Q: What does DFT-PBEsol give for a substitutional chlorine impurity at the oxygen site paired with a vacant oxygen site in tetragonal rutile SnO$_2$ (in the lowest-energy configuration along its migration path) (remark: a rival form or path lies close; not checked against measurements)?
A: The relaxation volume for q = +3, E$_F$ at the VBM is 11.0 Å3 and the relaxation volume in charge state +3 with the Fermi level at the conduction band minimum is 36.8 Å3.

Task: estimate the DFT (r2SCAN) result for a substitutional tin impurity at the titanium site in C54 TiSi$_2$ (space group Fddd, No. 70) (remark: not checked against measurements).
Answer: relaxation volume 11.1 Å3, strain derivative of the formation energy under tensile biaxial strain in the (001) plane -126 meV/% and slope of defect formation energy vs. axial tensile strain, uniaxial stress in the [100] direction -20 meV/%

Q: What does DFT-PBEsol give for iron on a lattice site in body-centered cubic Ta (remark: this method missed its lab check)?
A: The relaxation volume is -7.8 Å3, the strain derivative of the formation energy under tensile biaxial strain in the (110) plane is 97 meV/% and the slope of defect formation energy vs. axial tensile strain, uniaxial stress in the [100] direction is 27 meV/%.

Task: estimate the DFT (r2SCAN) result for interstitial aluminum in Al$_8$Mo$_3$ (space group C2/m, No. 12) (in an interstitial hole, non-split, lowest formation energy among the sites found, unit cell with beta = 101 deg).
Answer: point-defect relaxation volume from a 99-site supercell calculation 22.6 Å3

Q: What does hybrid DFT (HSE06) give for a substitutional arsenic impurity at the nitrogen site paired with a substitutional arsenic impurity at the nitrogen site in GaN (energetically preferred configuration in each charge state) (remark: not checked against measurements)?
A: The relaxation volume for q = +2, E$_F$ at the VBM is 32.5 Å3, the relaxation volume in charge state +2 with the Fermi level at the conduction band minimum is 44.7 Å3, the ∂E^f/∂ε$_{biax}$, (001) plane, tensile ε > 0, q = +2, E$_F$ = VBM is -511 meV/%, the minimum ∂E$_{form}$/∂ε over orientations, uniaxial tension along [100] with lateral relaxation, charge state +2, Fermi level at E$_v$ is -257 meV/% and the formation energy change per unit tensile strain under [100] uniaxial stress, highest value over orientations, q = +2, E$_F$ at the valence band maximum is -6 meV/%.

Task: estimate the DD-r2SCAN result for a substitutional carbon impurity at the oxygen site paired with a substitutional fluorine impurity at the oxygen site in beta-Ga$_2$O$_3$ (space group C2/m, No. 12) (energetically preferred configuration in each charge state) (remark: not checked against measurements).
Answer: relaxation volume for q = +1, E$_F$ at the VBM 7.3 Å3, relaxation volume in charge state +1 with the Fermi level at the conduction band minimum 14.5 Å3, ∂E^f/∂ε$_{biax}$, (001) plane, tensile ε > 0, q = +1, E$_F$ = VBM -282 meV/% and strain derivative of the defect formation energy under uniaxial tension along [100], charge state +1, Fermi level at the VBM -97 meV/%

Task: estimate the DFT (r2SCAN) result for Ag on Mo's site next to a vacancy of Mo in Mo (space group Im-3m) (in the lowest form on its migration path) (remark: the same calculation in PBEsol missed its lab check).
Answer: relaxation volume -4.8 Å3

Q: What does RPBE give for zirconium on a lattice site in W (remark: the same calculation in PBEsol missed its lab check)?
A: The relaxation volume is 4.3 Å3, the strain derivative of the formation energy under tensile biaxial strain in the (110) plane is -94 meV/% and the slope of defect formation energy vs. axial tensile strain, uniaxial stress in the [100] direction is -36 meV/%.